DFT results

A neutral As vacancy (next to 2 Al and 2 In) in InGa2AlAs4 in Pmm2 (32-atom cell, from the pure elements) was studied in DFT-HSE06 (remark: doubtful: it includes the strain energy of another functional's geometry), where its formation enthalpy equals 3.26 eV.
A Zn_Mn center in CuMn2S4 in I4_1/amd, No. 141 (site fraction 1/8) was studied in MACE-MPA-0 (machine-learned potential), where its substitution energy E_sub equals 0.69 eV.
D022 WNi3 was studied in DFT-r2SCAN, where its N(E) within ~0.2 eV of E_F equals 0.644 states/eV per atom and its average electron speed at the Fermi level equals 3.261 10⁵ m/s.
Within WC, the (100) surface of PtAgCu2 in I4/mmm (8.0 Å film) is found to have a vacuum work function of 4.79 eV.
A Si_Sb center (site 2 of 3) in Y6Sb5Se in C2/m, No. 12 (site fraction 1/15) was studied in DFT-r2SCAN, where its unit-cell parameter a equals 7.513 Å, its unit-cell parameter b equals 13.00 Å, its c equals 7.497 Å, its mean dopant–neighbour distance over the 6 closest atoms equals 2.929 Å and its relative change in volume per atom equals -0.674 %.
Within HLE16, a v_O[0] center (site 3 of 4) in FePO4 in P-1, No. 2 (supercell of 36 atoms) is found to have a total magnetization of the cell of 0.002 Bohr magnetons and a max. atomic spin moment m_s of 4.025 Bohr magnetons.
A Cl_S center (next to 2 Mo and 1 Nb) in NbMo3S3Se5 in Cm, No. 8 (site fraction 1/6) was studied in HSE06+D3(BJ), where its N(E) within ~0.4 eV of E_F equals 0.152 states/eV per atom.
A Fe_Al[0] center in Fe2AlGe in P4/mmm, No. 123 (supercell of 32 atoms) was studied in MS-B86bl (remark: doubtful), where its total magnetization of the cell equals 3.242 Bohr magnetons.